Calculated properties

formula, symmetry, case, functional, formation energy of a 5 nm nanoparticle from MLIP-relaxed slabs (no DFT relaxation) [eV per atom]
Sr3MnTi2O9, P-3m1, -, "r2SCAN, with faces that a learned potential relaxed and DFT didn't", -3.058
C6H8N4, Pna21, -, "r2SCAN, with faces that a learned potential relaxed and DFT didn't", -0.032
CrSiF6, P-1, -, "r2SCAN+U, with faces that a learned potential relaxed and DFT didn't", -3.121
trigonal PbNi2F9 (lead nickel fluoride), #150, face: (0 0 1), "r2SCAN, with faces that a learned potential relaxed and DFT didn't", -1.983
NaMnCrF6, P321, -, "r2SCAN+U, with faces that a learned potential relaxed and DFT didn't", -2.977
cubic intermetallic RhCu7, #225, face: (1 0 0), "r2SCAN, with faces that a learned potential relaxed and DFT didn't", 0.187
monoclinic Ga2Si2O7, #14, -, "r2SCAN, with faces that a learned potential relaxed and DFT didn't", -2.453
orthorhombic ZnRuO4 (zinc ruthenium oxide), #65, -, "r2SCAN, with faces that a learned potential relaxed and DFT didn't", -1.017
rhombohedral La4N3 (lanthanum nitride), #166, -, "r2SCAN+D4, with faces that a learned potential relaxed and DFT didn't", -1.228
CuGa5Se8, P-42m, -, "r2SCAN+rVV10, with faces that a learned potential relaxed and DFT didn't", -0.544
Sc3InN2, P63/mmc, face: (0 0 1), "r2SCAN, with faces that a learned potential relaxed and DFT didn't", -1.422
orthorhombic Sc5Ge4 (scandium germanide), #62, -, "r2SCAN, with faces that a learned potential relaxed and DFT didn't", -0.697
LiNbO3-type ZnSnO3, -, face: (0 1 2), "r2SCAN, with faces that a learned potential relaxed and DFT didn't", -1.585
trigonal intermetallic RuIr2, #164, -, "r2SCAN, with faces that a learned potential relaxed and DFT didn't", 0.340
tetragonal Sr2TaO4 (strontium tantalum oxide), #139, -, "r2SCAN+rVV10, with faces that a learned potential relaxed and DFT didn't", -3.029
nitratine (NaNO3), R-3c, -, "r2SCAN, with faces that a learned potential relaxed and DFT didn't", -0.973
Ba2Y3S6, C2/m, -, "r2SCAN+rVV10, with faces that a learned potential relaxed and DFT didn't", -2.270
monoclinic La3Nb8O24 (lanthanum niobium oxide), #12, -, "r2SCAN, with faces that a learned potential relaxed and DFT didn't", -3.014
SrB2O4, Pbcn, -, "r2SCAN, with faces that a learned potential relaxed and DFT didn't", -2.841
wakefieldite (YVO4), -, -, "r2SCAN, with faces that a learned potential relaxed and DFT didn't", -3.188
orthorhombic MnCoSi, #62, -, "r2SCAN, with faces that a learned potential relaxed and DFT didn't", -0.245
hexagonal Ta4GaC3 (tantalum gallium carbide), #194, -, "r2SCAN, with faces that a learned potential relaxed and DFT didn't", -0.380
Zr4N, Cmce, -, "r2SCAN, with faces that a learned potential relaxed and DFT didn't", -0.500
dolomite-type SrMg(CO3)2, -, -, "r2SCAN, with faces that a learned potential relaxed and DFT didn't", -2.267